Calculated properties

unsupported 6-cation-layer (100) slab cleaved from ferroelectric o-ZrO2 (Pca21), polarization along c, 1×2 supercell of 51 Å², unpassivated, 1 Ba on Zr sites plus 1 V_O, dopants in the central layers; one-shot HSE06 on r²SCAN+rVV10 orbitals and geometries (remark: not checked against measurements); incorporation energy per Ba dopant from rocksalt BaO, with monoclinic ZrO2 as by-product: 1.545 eV per Ba
freestanding anatase-phase (I41/amd) TiO2 nanosheet with (101) faces and 6 cation layers, 2×1 cell, bare, 1 Ba and 1 V_O per 39 Å² cell with Ba substituted for Ti, dopants in the middle layers; PBEsol on r²SCAN+rVV10 geometries (remark: not checked against measurements); solution energy (taking up rock-salt BaO and giving off rutile TiO2): 0.806 eV per Ba; magnitude of the doping-induced change in the vacuum-level step: 0.39 eV